{"formula": "Sr3(SeO3)2Cl2", "sg": "C2", "xc": "HSE06", "calculated Eg^dir [eV]": 5.69, "bandgap calculated with spin–orbit coupling (SOC) [eV]": 5.68}
{"formula": "AmCdBi2 intermetallic", "sg": "I4/mmm", "xc": "r²SCAN+rVV10", "Drude plasma energy ħΩ_p [eV]": 2.87, "vF,rms [×10⁵ m/s]": 4.60, "ρ·λ [×10⁻¹⁶ Ω m²]": 33.2, "ħω_p,min [eV]": 1.28, "largest principal plasma frequency [eV]": 3.39, "ρλ along the most favorable axis [×10⁻¹⁶ Ω m²]": 25.2}